Computed values

the cluster-model (Si10, H-capped, (100)-like) edge Si(OH)₂-Si bond under oxidation by H₂O₂ with HCl in aqueous solution (3 additional explicit waters, 1 M preassociated etchant, alternative (not the lowest) path, multistep oxidation) was studied in ωB97M-V/SMD//B3LYP-D4 (remark: this method missed its lab check; probably too high, as this functional overestimates saddles with a long O-O bond), where its Gibbs free energy barrier at 25 °C (largest rise from the reactants or any preceding minimum) equals 103.9 kJ mol⁻¹.
Within r²SCAN, calcium diffusion via vacancies in AlMo₃ (Pm3̄n, cubic) (occupying the Mo lattice site, associated with a missing Mo atom) (remark: this method missed its lab check; an upper bound) is found to have an activation energy of diffusion at a fixed vacancy concentration of 2.71 eV.
Within HSE06 on r²SCAN+rVV10 geometries, Pca2₁ Hf₀.₅Zr₀.₅O₂ with 12.5% Ga on cation sites, compensated by vacancies on 3.12% of O sites (in-plane cell vectors of the polar phase's (001) plane scaled by +2% biaxial strain, own orientation of lowest energy, one special quasi-random Hf₁₄Zr₁₄Ga₄O₆₂ cell) (remark: not checked against measurements) is found to have a calculated electronic band gap (counting any defect levels) of 5.43 eV.
Within r²SCAN+rVV10, the ligand transfer O* + PF5 → O-PF4* + F*, which hands F to a top Mo atom (originally bonded to 6 O) on clean α-MoO₃(010) (1.29 nm² slab cell) (remark: the ligand ends on another atom; the slab may be too thin) is found to have a F-Mo distance in the product between the atoms that were meant to bond of 2.93 Å and a P-O distance of the newly formed bond in the product of 1.59 Å.
Ga solute in zirconium diboride (ZrB₂) (P6/mmm, hexagonal) (rich limits from the elemental reference phases or the onset of spontaneous vacancy formation, neglecting secondary compound phases) was studied in PBEsol on r²SCAN geometries (remark: not checked against measurements; may not be converged with the cell's size; this route is in doubt), where its equilibrium activation energy for diffusion by the interstitial mechanism, relative to its most stable site (Zr-rich limit) equals 11.09 eV and its equilibrium activation energy for diffusion by the interstitial mechanism, relative to its most stable site (B-rich limit) equals 10.40 eV.
Within RPBE//r²SCAN+rVV10, the ligand transfer F* + Al(C2H5)3 → C2H5* + AlF(C2H5)2, which hands C2H5 to a top Al atom (originally bonded to 2 O and 2 F) on fluorinated α-Al₂O₃ (0001) surface with an F coverage of 10.2 nm⁻² (1.37 nm² slab cell) (remark: r2SCAN+rVV10 missed its lab check on barriers; a higher saddle may lie on the way; the starting site has a lower form) is found to have an activation energy from the adsorbed state of -0.13 eV, an ETS relative to the separated reactants of 0.17 eV and a backward barrier from the adsorbed product state of 0.25 eV.
A surface Si atom (bonded to 3 N, and to N of the adsorbate; 0.3 Å below the adsorbate-free surface's top heavy atom) beside reacted SiMe3(NHSiMe3) (split into C5H16NSi2 (on N and Si) and CH3 (on Si)) on bare β-Si3N4(0001) (coverage 0.67 per nm²) was studied in r²SCAN on r²SCAN+rVV10 geometries (remark: the surface is metastable, as it has a lower form; other products may be lower), where its Bader charge on Si in the ground state equals 3.03 e and its Bader charge on core-ionised Si, counting the hole's positive charge equals 2.93 e.
the reactant complex of the gas-phase abstraction Zr(N(CH3)2)4 + CH3 → Zr(CH3NCH2)(N(CH3)2)3 + CH4 (doublet) was studied in ωB97M-V//ωB97X-D3(BJ) (remark: not checked against measurements), where its H − H(separated reactants) at 298 K equals -9.3 kJ mol⁻¹.
Within RPBE on rescaled r²SCAN geometries, an additional B atom in a-Ta₃₆Si₁₄N₅₀ (in one cell, at the highest saddle of the easiest endless path, with nearby atoms N 1.54, N 1.57, Si 2.08, Ta 2.34, Ta 2.34, Ta 2.79 Å away, without zero-point energy) (remark: not checked against measurements; the glass itself settled at a site, which makes this unsure; the glass itself settled at a saddle, which makes this unsure; a most stable site has a host atom moved to another place, and a lower one may have been missed; for H in metallic glasses such barriers are mostly above the measured ones; a learned potential made the glass) is found to have an activation energy for diffusion Qd of 3.35 eV.
solid V(C8H11)2 (C8H11 has SMILES CC1(C)C=C[CH-]C=C1) (P21/c molecular crystal with 4 formula units in the primitive unit cell) was studied in PBE0-D4//rev-vdW-DF2 (remark: the same calculation in rev-vdW-DF2 missed its lab check on differences between like compounds), where its E_sub (no ZPE or thermal corrections) equals 79.1 kJ mol⁻¹, its latent heat of sublimation at 298 K, estimated by subtracting 2RT from the static energy equals 74.1 kJ mol⁻¹ and its static sublimation energy (D4 dispersion term only) equals 95.1 kJ mol⁻¹.
cubic SrTiO₃ (Pm-3m) containing 1.0×10²¹ cm⁻³ substitutional Nb on Ti sites (6.25% site fraction) (periodic dopants in charge state q = 0, undoped lattice parameters from r2SCAN, w/o SOC) was studied in r²SCAN (remark: not checked against measurements; forms that distort the whole host were lower), where its electron–dopant coupling strength (RMS matrix element × cell volume, Δk = 0.80 Å⁻¹, 0.09 eV from the CB edge) equals 23 eV Å³.
Within r²SCAN, sodium chloride (NaCl) (Fm3̄m, cubic) (under (001)[110] shear, all other stress components relaxed) is found to have a bond distance r_Na–Cl (bond with the largest elongation, shear strain 17.5%) of 2.852 Å, a bond distance r_Na–Cl (bond with the largest elongation, shear strain 21%) of 2.876 Å, a bond distance r_Na–Cl (bond with the largest elongation, shear strain 24.5%) of 2.906 Å, a bond distance r_Na–Cl (bond with the largest elongation, shear strain 28%) of 2.939 Å, a bond distance r_Na–Cl (bond with the largest elongation, shear strain 31.5%) of 2.975 Å and a bond distance r_Na–Cl (bond with the largest elongation, shear strain 35%) of 3.016 Å.
An O atom (bonded to 3 Ga; 3.14 Å from the defect) at interstitial H (charge +1; as a hydroxyl; nearest metals Ga at 2.5 Å, Zn at 2.6 Å, Ga at 3.2 Å, Zn at 3.3 Å and Ga at 3.3 Å) in amorphous Ga-Zn oxide (Ga:Zn = 2:1) was studied in r²SCAN (remark: such values missed their lab check; a learned potential made the glass; includes a lasting rearrangement of the glass), where its ¹⁷O quadrupolar coupling constant C_Q equals 5.93 MHz and its quadrupole asymmetry parameter η equals 0.17.
A Ga atom (neighbours O at 1.81, 1.83, 1.83 and 1.85 Å; nearest metal Ga at 2.99 Å; 2.44 Å from the defect) at interstitial H (charge +1; as a hydroxyl; nearest metals Ga at 2.4 Å, In at 2.6 Å, In at 2.7 Å, In at 3.0 Å and Ga at 3.1 Å) in amorphous In-Ga-O with In:Ga = 1:2 was studied in HSE06 on r²SCAN geometries (remark: such values missed their lab check; a learned potential made the glass), where its gallium-71 quadrupolar coupling C_Q equals -15.3 MHz and its quadrupole asymmetry parameter η equals 0.51.
The band of the W-O stretch of OH bonded to Ga and W (one mode per cell) at the reacting site after the step O-WF5* + H2O → O-WF4(OH)* + HF (earlier: WF6 binds at O-H and loses F as HF) on amorphous InGaZnO₄ surface model (OH coverage = 6.9 nm⁻²) (1.2 nm² per periodic cell) was studied in rev-vdW-DF2 (remark: one small patch, and a learned potential made the glass; the product may have lower forms), where its mean bond length ⟨r⟩ of the stretching bonds equals 2.109 Å.
a short-circuited TiC(111)/Zn₀.₆₇Mg₀.₃₃O(0001)/TiC(111) capacitor with a wurtzite film and Ti-terminated electrodes (8 cation layers thick, ordered alloy with zigzag minority-cation chains, rock-salt TiC strained to match the film, single domain) was studied in RPBE on r²SCAN+rVV10 geometries (remark: the same calculation in HSE06 missed its lab check; the electrode is strained by up to 6.1%; an interface reacted; carriers spilled into the film in r2SCAN+rVV10, so barriers and fields reflect a pinned band edge, not the interface), where its electron barrier Φe at the interface with negative bound polarization charge equals -0.96 eV, its n-type Schottky barrier with polarisation pointing towards the interface equals 0.09 eV, its hole barrier height for polarization directed away from the interface equals 2.77 eV and its hole SBH at the interface on the head side of the polarization vector equals 1.72 eV.
A Co atom (bonded to 7 C, and to Si of the surface) of intact adsorbed CoCp(CO)2 on dehydrated amorphous SiO₂ with strained, exposed Si sites and 1.4 free OH/nm² (coverage = 0.69/nm2) was studied in HSE06 ΔSCF on r²SCAN+rVV10 geometries (remark: not checked against measurements; one small patch, and a learned potential made the glass; the surface is metastable, as it has a lower form; at best metastable, as a reacted form is lower; less sure for a transition metal in a compound), where its Co 2p3/2 CLS vs. Co bonded to 7 C in the free CoCp(CO)2 molecule equals 1.18 eV.
Within PBEsol on HSE06 geometries, the complex formed by a substitutional gallium atom and a substitutional nitrogen atom in germanium-I (at the measured lattice, charge -1, spin 1/2, about C3v symmetry, nucleus: Ga with 1 N at 2.14 Å and 3 Ge at 2.48 Å, part of the defect, 3.4 Å from the atom with the most spin) (remark: the cell is far too small for this state; sensitive to the k-mesh; rough, as it's sensitive to the k-mesh; the isotropic part lacks core polarization) is found to have a ⁶⁹Ga isotropic hyperfine coupling of -3.83 MHz and a ⁶⁹Ga anisotropic hyperfine parameter b (A∥ = a + 2b) of 4.17 MHz.
A Zn atom (bonded to 4 O; 3.00 Å from the defect) at an O vacancy (charge +2; the missing O was bonded to 2 In and 2 Zn; nearest metals In at 2.1 Å, Zn at 2.4 Å, In at 2.6 Å, Zn at 2.8 Å and Zn at 2.8 Å) in amorphous In-Ga-Zn oxide (In:Ga:Zn = 5:1:3) was studied in r²SCAN (remark: such values missed their lab check; a learned potential made the glass; includes a lasting rearrangement of the glass), where its C_Q (e²qQ/h) of ⁶⁷Zn equals -20.7 MHz and its quadrupole asymmetry parameter η equals 0.38.
Within rev-vdW-DF2, Al(N(CH3)2)3 adsorbed on Al-terminated θ-CuAl2(001) precovered with 2.2 Me-amd per nm² (1.83 nm² cell, Me-amd: N,N'-dimethylacetamidinate) (remark: the layer rearranges into a higher form than its reference, and a lower one may exist; the layer has a lower arrangement that the search missed) is found to have a sum of net atomic Bader charges over the adsorbate of -0.93 e, an adsorption-induced work function change of 0.01 eV and a highest harmonic vibrational frequency of the adsorbate of 3024 cm-1.
The reaction InCl3(PMe3)* + PMe3(g) → InCl3(PMe3)2* at a top In atom (originally bonded to 5 O) on pristine bixbyite In₂O₃(111) surface (1.78 nm² slab cell) was studied in r²SCAN+rVV10 (remark: not checked against measurements; a state may be metastable), where its ΔE_rxn for the ligand-uptake step equals -0.95 eV.
Within HSE, polar orthorhombic (Pca21) HfO2 with Ba on 3.12% of the cation sites and W on 3.12% of the cation sites (stress-free, one quasi-random Hf30BaWO64 cell) is found to have a ⟨ε^S⟩, static relative permittivity of 23.5, a long-axis (a) static dielectric constant, strain-clamped of 19.9, a low-frequency dielectric constant along [010], clamped cell of 26.0 and an ε33^S (static, polar axis c) of 24.7.
A B atom (in BCl2; bonded to 2 Cl, and to 3 W of the surface) of the adsorbed product of the step BCl3 → BCl2* + Cl* on uncovered (110) face of tungsten (coverage = 0.88/nm2) was studied in r²SCAN on r²SCAN+rVV10 geometries (remark: the product may have lower forms), where its Bader charge on B in the ground state equals 0.43 e, its Bader charge on core-ionised B, counting the hole's positive charge equals -0.47 e and its gain in QTAIM electron population of the adsorbate due to the core hole (exaggerates the charge transfer) equals 1.19.
Within r²SCAN, an O atom (bonded to 1 In, 1 Ga and 1 Zn; to 1 In, 1 Ga and 2 Zn without the defect; 3.16 Å from the defect) at interstitial H (charge -1; as H on metal; nearest metals Ga at 1.7 Å, In at 1.9 Å, In at 2.3 Å, Zn at 3.2 Å and Ga at 3.5 Å) in a-In–Ga–Zn–O with cation ratio In:Ga:Zn = 3:1:2 (remark: not checked against measurements; a learned potential made the glass; usually not the lowest form at this charge; without the cell's charged background, about 0.2 eV higher per unit of positive charge; with the core hole its sign may differ) is found to have an initial-state O 1s core-level shift (CLS) from the mean O binding energy in the defect-free film of 0.14 eV and a ΔEB(O 1s, initial state) with respect to the same site in the defect-free cell of 0.00 eV.
Within ωB97X-D3(BJ), the gas-phase abstraction Nb(CH3O)5 + OH → Nb(CH3O)4(HCHO) + H2O is found to have a distance between the C and H atoms of the reacting bond in the first reactant of 1.10 Å, a Mayer's bond order for the reacting carbon-hydrogen bond in the first-listed reactant of 0.96, a Nb Hirshfeld charge (first reactant) of 1.00 e and a reaction-centre C charge in the first reactant by Hirshfeld partitioning of -0.03 e.
Within r²SCAN+rVV10, the reaction HCl(g) → Cl(surface) + 1/2 H2(g) on Cl-covered Si(111) at 3.9 Cl atoms/nm², starting from the clean (2×2) reconstruction with adatoms and rest atoms (1.53 nm² slab cell) (remark: this method missed its lab check on metals) is found to have an average reaction energy from zero to this coverage of -1.83 eV.
Within HISS, an O vacancy with 2 N in place of 2 O beside it near the interface of amorphous SiO2 on β-Ga2O3(-201) (1.0 Å deep, β-Ga₂O₃ side of interface 1) (remark: one site in one model; a metastable level in HSE06; the same calculation in HSE06 missed its lab check) is found to have a (-1/-2) CTL referenced to the VBM of β-Ga₂O₃ of 4.80 eV.
Within PBEsol on r²SCAN geometries, amorphous Ta₄₀W₃₅Si₂₅ with one Ta atom replaced by Hf (mean of the per-site values) (remark: not checked against measurements; a learned potential made the glass; only 2 sites gave a value; sites were chosen for an easy hop of the host's atom) is found to have a vacancy binding energy, Eb, with a neighbouring Ta vacancy (positive if attractive) of 0.31 eV, a jump barrier into an adjacent tantalum vacancy of 0.57 eV and a vacancy-hop activation energy relative to Ta self-diffusion (migration barrier difference minus binding energy) of -0.61 eV.
the reaction Mo(PhEt)2* → Mo(cyclo[C(CHCH3)CHCHCHCHCH])(PhEt)* + H* on Mo(321) precovered with 7.8 H per nm² (1.67 nm² cell, PhEt: ethylbenzene) was studied in optB88-vdW//rev-vdW-DF2 (remark: the same calculation in rev-vdW-DF2 missed its lab check on clean surfaces' barriers; an adsorbate's ring lies on the surface, and has nearly left its metal), where its intrinsic activation energy of the surface step, from the adsorbed reactant equals 0.66 eV.
Within PBEsol ΔSCF on HSE06 geometries, an O atom (bonded to 4 Zr at 2.04 to 2.30 Å; 2.4 Å from the defect's centre; 6.0 Å into the amorphous ZrO2 from the other interface) at an O vacancy (charge +1; spin moment 1 μB; 5.7 Å into the amorphous ZrO2 from the interface) in a stack of amorphous Al₂O₃ with an amorphous ZrO₂ overlayer (remark: atoms' shifts narrowly missed their lab check; one small model of the interface; the mean of any spin-split line) is found to have an O 1s chemical shift relative to the same atom in the absence of the defect of 0.41 eV.
Within PW6B95-D3(BJ)//ωB97X-D3(BJ), the gas-phase reaction Mo(cyclo[CH2CHCHCHCHCHCH])(CO)2 + Si(OH)(OSiH3)3 → MoH(OSi(OSiH3)3)(cyclo[CH2CHCHCHCHCHCH])(CO)2 (second reactant: a molecular model of a lone silanol; surface modeled: silica) (remark: not checked against measurements; the path may end in a higher isomer of the product) is found to have a heat of reaction ΔH at 298 K of -83.0 kJ mol⁻¹.
Within HSE06 on r²SCAN geometries, an O atom (of a hydroxyl; neighbours In at 2.15 Å (which has 5 O), In at 2.16 Å (5 O), In at 2.33 Å (6 O); H at 0.968 Å; 0.97 Å from the defect) at interstitial H (charge +1; as a hydroxyl; nearest metals In at 2.7 Å, In at 2.7 Å, In at 2.9 Å, Zn at 3.1 Å and In at 3.1 Å) in amorphous In-Ga-Zn oxide (In:Ga:Zn = 10:1:1) (remark: such values missed their lab check; a learned potential made the glass) is found to have a ¹⁷O quadrupolar coupling constant C_Q of -6.92 MHz and a quadrupole asymmetry parameter η of 0.68.